First-principles data

Compound & Symmetry & Case & Functional & Remark & Result \\
\hline
dissociation step *CCCHCHCC → *CCHCHCC + *C on the (110) facet of Mo & - & - & optB88-vdW//rev-vdW-DF2 & the same calculation in rev-vdW-DF2 missed its lab check & reaction barrier measured from the adsorbed reactant 1.14 eV \\
carbon adsorption system on fcc iridium (111) with one adsorbed atom per cell & - & simulation cell covering 102 Å² of surface & DFT-r2SCAN & not checked against measurements & k∥-conserving fraction of electron reflection 0.64; interband reflection probability of electrons 0.44 \\
BH2OC(CH3)(CHC(CH3)(O))* → acac* + BH2* on Rh(111) & - & acac: acetylacetonate & rev-vdW-DF2 & this method missed its lab check & reaction barrier measured from the adsorbed reactant 0.57 eV; apparent activation barrier, referenced to the gas-phase reactant -1.27 eV \\
amorphous ternary oxide containing indium and zinc in a mole ratio of 1 to 3 & - & O atom (neighbours Zn at 1.93 Å (which has 4 O), Zn at 1.96 Å (3 O), Zn at 1.98 Å (4 O), In at 2.18 Å (5 O); 2.78 Å from the defect) at interstitial H (charge 0; as H on metal; nearest metals Zn at 1.6 Å, Zn at 1.7 Å, Zn at 2.8 Å, In at 2.9 Å and Zn at 3.4 Å) & LAK on r2SCAN geometries & a learned potential made the glass; the structure isn't a minimum in HSE06; this form is never the stable one in HSE06 & ¹⁷O isotropic hfcc -22.7 MHz; ¹⁷O hyperfine principal value (smallest in magnitude) -6.3 MHz; principal value of A(¹⁷O) with the second-largest magnitude -6.6 MHz; largest-magnitude ¹⁷O A-tensor principal component -55.3 MHz \\
Ru(0001), with a quarter layer of O in hcp hollows (2×2) & - & surface O atom (bonded to 3 Ru, and to Ru of the adsorbate; 0.2 Å above the adsorbate-free surface's top heavy atom) beside the adsorbed product of the step RuCp2 → Ru(C5H5)* + C5H5*, coverage 0.99 per nm² & r2SCAN+rVV10 & the product may have lower forms & smallest bond length d(O–Ru) 2.04 Å; O-Ru bond length (max) 2.07 Å; surface–adsorbate O–Ru bond length 1.98 Å \\
short-circuited TiB2(0001)/Al0.67Sc0.33N(0001)/TiB2(0001) capacitor with a wurtzite film and B-terminated electrodes & - & TiB2 of AlB2 structure type constrained to the film's in-plane cell, ordered alloy 8 cationic layers thick with minority cations along zigzag chains, one domain, sharp interfaces & LDA on r2SCAN+rVV10 geometries & the same calculation in HSE06 missed its lab check; the electrode is strained by up to 6.8%; an electrode reconstructed & electron SBH at the interface on the tail side of the polarization vector 1.02 eV; Φn (P pointing toward the interface) 2.30 eV; hole barrier height for polarization directed away from the interface 1.95 eV; hole SBH at the interface on the head side of the polarization vector 0.67 eV \\
AlH(CH3)Cl/CoAl(110) with mixed Al/Co termination & - & - & r2SCAN+rVV10//rev-vdW-DF2 & the same calculation in rev-vdW-DF2 missed its lab check on binding energies; some starts fell apart, so it may be short-lived; the slab's lower magnetic state isn't used & ΔG_ads (harmonic approximation, 200 °C, 10 Pa) -1.73 eV; ΔG_ads (harmonic approximation, 300 °C, 10 Pa) -1.47 eV; ΔG_ads (harmonic approximation, 400 °C, 10 Pa) -1.21 eV \\
reaction of HBr with Al(OH)2(H2O)–OAl(OH)2(H2O) (model compound for Al2O3) that cleaves the Al–O linkage in aqueous solution & - & direct mechanism with no adduct intermediate, 3 additional explicit waters, preformed etchant complex at 1 mol/L & LC-ωPBE-D3(BJ)/SMD//B3LYP-D4 & this method missed its lab check; the change with temperature is unreliable; the metal has fewer neighbors than in many solids, so may react far more easily than its film; the metal may hold too few waters; ωB97M-V's barriers on metals are below measured ones; forms with a further bridge, which can be much lower, were left out & log₁₀(k_TST/s⁻¹) per bond (80 °C, [preassociated etchant] = 1 M) 5.7 \\
gas-phase ion-pair formation e⁻ + TeH(iPr) → TeH⁻ + iPr⁺ + e⁻ & - & - & PBE0-D3(BJ)//ωB97X-D3(BJ) & not checked against measurements & thermochemical threshold at 0 K 7.38 eV \\
tetragonal rutile tin(IV) oxide & - & vacancy–F complex (V_Sn–F_O), charge -2, spin 1/2, about C1 symmetry, nucleus: F with 2 Sn at 2.05 to 2.07 Å, part of the defect, 4.54 Å from the atom with the most spin & r2SCAN on HSE06 geometries & in a test radical the isotropic part was over 25% off the all-electron value & Fermi contact hyperfine constant for ¹⁹F -0.23 MHz; anisotropic ¹⁹F hyperfine constant b (A∥ = a + 2b) 0.83 MHz \\
Mo(CO)5/β-Mo2N(001) (mixed Mo/N termination) & - & - & RPBE//rev-vdW-DF2 & the same calculation in rev-vdW-DF2 missed its lab check & formation energy relative to Mo(s), CH4(g), H2O(g) and H2(g) 8.17 eV \\
the gas-phase dissociative ionization e⁻ + SeH(SH) → SeH + SH⁺ + 2 e⁻ & - & - & B2GP-PLYP-D3(BJ)//ωB97X-D3(BJ) & not checked against measurements & thermochemical threshold at 0 K 12.56 eV \\
low-density amorphous InGaZnO4 (5.24 g/cm³) & - & Zn atom (bonded to 4 O; 3.07 Å from the defect) at an O vacancy (charge +2; the missing O was bonded to 1 In, 1 Ga and 1 Zn; nearest metals In at 1.8 Å, Zn at 2.1 Å, Ga at 2.5 Å, Zn at 2.8 Å and Zn at 3.1 Å) & DFT-r2SCAN & not checked against measurements; a learned potential made the glass; includes a lasting rearrangement of the glass; without the cell's charged background, about 0.2 eV higher per unit of positive charge; with the core hole its sign may differ & Zn 1s BE shift (initial state only) vs. mean Zn BE of the defect-free film 0.17 eV; Zn 1s binding energy shift without final-state effects, relative to the same atom in the absence of the defect 0.12 eV \\
α-cristobalite SiO2(101) with 4.9 single silanols per nm², then modified (added HCl: 0.6 per nm²) & - & recoil ejection of Cl from the surface, single trajectory, Cl bonded to 1 surface Si atom and 1.59 Å lower than the highest atom, given 6.793 eV of kinetic energy along the outward normal, 1.63 nm² supercell, T = 0 K & r2SCAN molecular dynamics & - & peak restoring force on Cl 3.32 eV/Å; displacement of Cl along the outward surface normal at the maximum restoring force 0.60 Å; polar emission angle as the Cl comes clear of the surface 11 degrees; tangential kinetic energy of the chlorine atom as it breaks free of the surface 0.03 eV; slab kinetic energy as the Cl atom clears the surface 0.48 eV; maximum substrate atom displacement at the moment of Cl escape 1.91 Å \\
rutile TiO2 with 1 Zr for Ti in 8 formula units & - & (001) film at -2% biaxial strain, space group C2/m, the ideal rutile cell's axes a ≤ b, single domain at 0 K and fixed strain & DFT-PBEsol & the same calculation in r2SCAN+rVV10 missed its lab check; functionals disagree on whether it's polar; undoped rutile TiO2 comes out much too soft & lowest principal value of the static dielectric constant κ 125; intermediate principal static dielectric constant 157; maximum principal static relative permittivity 422 \\
a free-standing (111) film of 5 cation layers cut from polar orthorhombic (Pca21) HfO2 & - & polar axis c, with 5 H2O taken up on each face per 45 Å² cell & one-shot HSE06 on r2SCAN+rVV10 orbitals and geometries & not checked against measurements; some molecules are loosely bound and turn easily; sensitive to the arrangement of H; the k-mesh can miss a band edge & ionization energy I at the face with positive polarization charge 5.19 eV; IP on the negative side of the polarization 8.40 eV; P+ surface electron affinity 1.01 eV; E_vac − E_CBM at the negative polar face 4.22 eV; theoretical band gap (counting any surface states) 4.18 eV \\
free pair of neutral phosphorus and zinc atoms & - & lowest state found, E(AB) − E(A) − E(B) & scalar-relativistic ωB97M-V & not checked against measurements & E_int at R = 1.8 Å 1.295 eV; E_int at R = 2 Å 0.195 eV; E_int at R = 2.2 Å -0.181 eV \\
the gas-phase reaction cyclo[CH(CH2CH3)CH2CH2CH2CH2CH2] → cyclo[CH(CH2)CH2CH2CH2CH2CH2] + CH3 & - & - & PBE0-D3(BJ) & not checked against measurements & ΔH_rxn at 298 K 362.7 kJ/mol; ΔrS(298 K, 1 bar) 172 J/(mol K) \\
gaseous SnCl2(OEt)⁺ & - & singlet, cation of: dichloro(ethoxo)tin & ωB97X-D3(BJ) & the ion is at best metastable & Sn partial atomic charge (Hirshfeld) 0.92 e; lowest net atomic charge on Cl from Hirshfeld population analysis 0.01 e; highest Hirshfeld charge on any Cl atom 0.03 e; Hirshfeld charge on the ethoxy ligand 0.04 e \\
gaseous MoO(OMe) & - & name: methoxooxomolybdenum & B2GP-PLYP-D3(BJ)//ωB97X-D3(BJ) & not checked against measurements & vertical ionization energy 7.66 eV; ionization energy (adiabatic) 7.56 eV; EA_vert 0.84 eV; EA_ad 0.94 eV; vertical detachment energy of the anion 0.94 eV \\
AlN (wurtzite), Mg content 25% and Ta content 12.5% of cation sites & - & cell relaxed to zero stress, single Al30Mg12Ta6N48 SQS, all units switched together via the layered hexagonal phase & DFT-r2SCAN & not checked against measurements & energy barrier for polarization reversal 78.5 meV per formula unit; E_reversed − E_initial (dopants fixed in place) -0.4 meV per formula unit; Ps = ΔP/2 along the c axis 122.4 μC cm⁻² \\
freestanding 2H-WS2 monolayer with one W vacancy & - & - & DFT-HSE06 & a charge is only barely stable & maximum stable charge state 0.00 e; lowest stable charge state -2 e \\
free pair of neutral neon and sulfur atoms & - & most stable electronic state found & scalar-relativistic r2SCAN & - & highest occupied molecular orbital (HOMO) energy at r = 0.35 Å -2.79 eV; highest occupied molecular orbital (HOMO) energy at r = 0.4 Å -3.79 eV; highest occupied molecular orbital (HOMO) energy at r = 0.45 Å -4.63 eV; highest occupied molecular orbital (HOMO) energy at r = 0.5 Å -5.08 eV; highest occupied molecular orbital (HOMO) energy at r = 0.6 Å -5.50 eV; highest occupied molecular orbital (HOMO) energy at r = 0.7 Å -4.88 eV \\
Cu & Fm-3m & under a constant hydrostatic tension of 2 GPa, in tension along [100], other stresses relaxed, stress and strain counted from the hydrostatic state & DFT-r2SCAN & past the first instability in r2SCAN & transverse strain ε_[010] under an applied tensile strain of 37.5% -6.2 %; transverse strain ε_[010] under an applied tensile strain of 40% -6.4 %; transverse strain ε_[010] under an applied tensile strain of 42.5% -6.5 % \\